DFT results

CsAuS3 (space group C2/c, No. 15) / r2SCAN meta-GGA (remark: doubtful) / m_e*: 1.01 m_e
NaBiHf2O6 (space group R3) / HSE06 hybrid DFT / E_f: -2.70 eV atom⁻¹
AgCuHgGeTe4 (space group I-4, No. 82) / HSEsol / calculated bandgap: 0.28 eV
TiMo3 (space group P4/mmm, No. 123) / HSE06 hybrid DFT (remark: doubtful: it includes the strain energy of another functional's geometry) / E_f: -0.07 eV atom⁻¹
Mg4HgSTe4 (space group R3m) / DFT-LDA / E_f: -0.76 eV atom⁻¹
BaPtAu4 (space group Cmmm) / HSE06 hybrid DFT / volume per atom: 21.6 Å³/atom
Ti4PtZn (space group P4/mmm) / PET-OMat-S (machine-learned potential) / volume per atom: 16.2 Å³/atom
MoTaSe4 (space group P-6m2) / r²SCAN+D3(BJ) / volume per atom: 21.3 Å³/atom
YSc2GaN4 (space group Cmmm, No. 65) / r2SCAN meta-GGA / m_h* (harmonic average over directions): 0.401 m_e
Cs3InP2 (space group Ibam, No. 72) / r²SCAN+D4+SOC / calculated bandgap: 1.02 eV
Ta3S2 (space group I4/mmm, No. 139) / RPA@r²SCAN / E_f: -0.77 eV atom⁻¹
LuTaS4 (space group C2/c, No. 15), +1% strain applied along the [001] axis / PET-MAD-S 1.6 (machine-learned potential) / volume per atom: 21.0 Å³/atom